First-principles data

Bi2 Ge1 Te4, two-dimensional crystal, +1.6% biaxial strain in its plane; optB88-vdW (remark: doubtful); electron affinity 5.26 eV
PbCl2, sheet; SCAN; electron affinity 4.24 eV
ordered PbS0.5Se0.5, two-dimensional crystal, +1.5% biaxial strain in its plane; GGA-PBEsol (remark: doubtful); electron affinity 3.25 eV
lead fluoride (PbF4), two-dimensional crystal; PBE0; electron affinity 7.29 eV
magnesium aluminum hydride (MgAl2H8), two-dimensional crystal; GGA-PBEsol; electron affinity 3.26 eV
Bi1 Sb2 Sc1 Se2 Te4, two-dimensional crystal, +3% uniaxial strain along a shortest lattice vector, other dimensions held; GGA-PBE (remark: doubtful); electron affinity 4.76 eV
GeSb2Se2Te2, sheet; GGA-PBE (remark: doubtful); electron affinity 4.56 eV
BiSbSeTe2, sheet; HSE03 (remark: doubtful); electron affinity 4.30 eV
ordered Mg0.5Zn0.5Cl2, two-dimensional crystal; GGA-PBE; electron affinity 3.44 eV
ordered W0.5Mo0.5Te2, two-dimensional crystal, -0.8% biaxial strain in its plane; GGA-PBE; electron affinity 3.63 eV
Ge1 S6 Sn2, two-dimensional crystal; GGA-PBE; electron affinity 5.40 eV
cadmium titanium chloride (CdTiCl6), two-dimensional crystal; HSE; electron affinity 5.36 eV
SnSc2Se4, sheet; rev-vdW-DF2 (remark: doubtful); electron affinity 5.74 eV
bismuth chloride (BiCl3), two-dimensional crystal; GGA-PBE; electron affinity 4.43 eV
cadmium iodide (CdI2), two-dimensional crystal; r²SCAN; electron affinity 3.75 eV
Cl2 N2 Sn1 Zr1, two-dimensional crystal, -1% biaxial strain in its plane; HSE06@PBE; electron affinity 5.10 eV
ordered SnS1.5Se0.5, two-dimensional crystal, +2% biaxial strain in its plane; HSE06@PBE (remark: doubtful); electron affinity 4.99 eV
tin sulfide (SnS2), two-dimensional crystal, +2% biaxial strain in its plane; TPSS; electron affinity 5.29 eV
F1 I1 Pb1, two-dimensional crystal, +1.5% biaxial strain in its plane; r²SCAN; electron affinity 4.25 eV
AlB3N2P2, sheet, +3% biaxial strain in its plane; HSE (remark: doubtful); electron affinity 3.25 eV
ordered W0.5Mo0.5S2, two-dimensional crystal; HSE06@PBE; electron affinity 3.77 eV
Mo2SeS3, sheet, -0.8% uniaxial strain along a shortest lattice vector; PW91; electron affinity 3.99 eV
zirconium tin sulfide (ZrSnS4), two-dimensional crystal; AM05; electron affinity 6.35 eV
molybdenum telluride (MoTe2), two-dimensional crystal, +1% biaxial strain in its plane; MS2; electron affinity 3.89 eV